Calculated properties

crystal, space group, case, functional, result
SnGe6Si, P3m1, "neutral Sn vacancy, 32-atom cell", r²SCAN, density of states within about 0.4 eV of the Fermi level 0.181 states/eV per atom
TaSiC2, P3m1, "In substituting for Si (site 2 of 3), 1 in 12", PBE, density of states within about 0.4 eV of the Fermi level 0.223 states/eV per atom
AgCoAl, I4mm, "neutral Co vacancy, 27-atom cell", r²SCAN, density of states within about 0.4 eV of the Fermi level 0.549 states/eV per atom
EuGe2-type CaSi2, -, -, PBE, density of states within about 0.4 eV of the Fermi level 0.190 states/eV per atom
PtAs2, "P-3m1, no. 164", "neutral antisite As on the Pt sublattice, simulation box of 27 atoms", r²SCAN+rVV10, density of states within about 0.4 eV of the Fermi level 0.422 states/eV per atom
CoBaO2, "P3121, no. 152", -, PBE, density of states within about 0.4 eV of the Fermi level 0.582 states/eV per atom; spin polarisation near the Fermi level -71.45 %; largest spin moment on one atom 2.371 μB
Ge5C3, "Cm, no. 8", "As-for-C substitution (site 2 of 3), x_As = 16.7%", optB88-vdW, density of states within about 0.4 eV of the Fermi level 0.194 states/eV per atom
Nb2CP MAX phase, -, "neutral Nb-site vacancy, simulation box of 32 atoms", LDA, density of states within about 0.4 eV of the Fermi level 0.282 states/eV per atom